DFT results

formula, symmetry, system, method, remark, ²⁷Al nuclear quadrupole coupling constant (NQCC) [MHz], ∫(ρ↑ − ρ↓) dV over the atom's Voronoi cell [electrons]
AlN (aluminium nitride), -, "Li_{Al}–Li_{Al} center, charge -1, spin 1/2, about C1 symmetry, nucleus: Al with 4 N at 1.85 to 1.95 Å, 1.95 Å from the atom with the most spin", r2SCAN on HSE06 geometries, the ground state is unsure, 11.0, 0.002
α-aluminium oxide, R-3c, "H_{i}–Zr_{Al} center, charge +1, spin 1/2, about C1 symmetry, nucleus: Al with 6 O at 1.88 to 1.94 Å and 1 H at 1.95 Å, 1.95 Å from the atom with the most spin", r2SCAN on HSE06 geometries, this charge is never the stable one, 1.15, -0.004